Y3Mg4Pd4 (Immm); DFT (r2SCAN); plasma frequency: 3.59 eV; rms Fermi velocity: 4.46 ×10⁵ m/s; resistivity times mean free path: 18.3 ×10⁻¹⁶ Ω m²; lowest plasma frequency: 3.25 eV; highest plasma frequency: 3.90 eV; resistivity times mean free path along best axis: 15.2 ×10⁻¹⁶ Ω m²
Mg-Zn compound MgZn (Cmmm, orthorhombic); DFT (r2SCAN); plasma frequency: 7.72 eV; rms Fermi velocity: 11.4 ×10⁵ m/s; resistivity times mean free path: 9.80 ×10⁻¹⁶ Ω m²; lowest plasma frequency: 7.10 eV; highest plasma frequency: 8.12 eV; resistivity times mean free path along best axis: 9.32 ×10⁻¹⁶ Ω m²
LiYW2O8 (lithium yttrium tungsten oxide) (P2/c, monoclinic); DFT (r2SCAN); formation energy: -2.7 eV/atom
Pb3(SeO3)2I2 (C2/c, monoclinic); DFT (r2SCAN); shear modulus: 14.2 GPa; Young's modulus: 35.0 GPa; Poisson ratio: 0.23; density: 6.56 g/cm³; hydrostatic bulk modulus: 17.9 GPa; universal anisotropy index: 1.5; vs lab value: Pb3(SeO3)2I2 (monoclinic): density = 6.84 g/cm³ (calculated from X-ray cell)